First-principles data

Calculations on SiGe (space group P-3m1) (-4.5% uniaxial strain along [0001]) with DFT-LDA yield a lowest zone-center optical phonon frequency (negative if imaginary) of 58.16 cm-1.
With rigid-ion Morse (force field), we obtain for A-type Gd2O3 (-1.5% uniaxial strain parallel to [1-100]) a lowest zone-center optical phonon frequency (negative if imaginary) of 87.41 cm-1.